DFT results

AlFeZr (Imma)
functional: r²SCAN
root-mean-square band velocity at E_F: 3.83 10⁵ m/s
a-axis plasma energy ħω_p: 3.81 eV
ω_p,b: 2.77 eV
plasma energy along the c direction: 4.06 eV